We ran PBEsol on the Sn$_2$PbS$_3$ (10$\bar{1}$0) surface [No. 164] (slab thickness = 7.2 Å) and found that its electron affinity is 4.38 eV.